DFT results

According to r²SCAN, Ti8Cu3Ag [P4/mmm, no. 123] has an ε″ (interband, 0.5 eV) of 58, an ε″ (interband, 0.75 eV) of 47, an ε″ (interband, 1 eV) of 34, an ε″ (interband, 1.25 eV) of 36, an ε″ (interband, 1.5 eV) of 31 and an ε″ (interband, 2 eV) of 29.